First-principles data

isolated Ni(ads) at step B (triangular microfacet) of Ir(111)
functional: transition-state theory on PBEsol with r²SCAN+rVV10's prefactor
remark: the same calculation in r2SCAN+rVV10 missed its lab check on barriers
terrace hopping rate per path at 25 °C: 2.5e+08 s⁻¹
terrace hopping rate per path at 100 °C: 1.6e+09 s⁻¹
terrace hopping rate per path at 250 °C: 1.4e+10 s⁻¹
terrace hopping rate per path at 400 °C: 4.6e+10 s⁻¹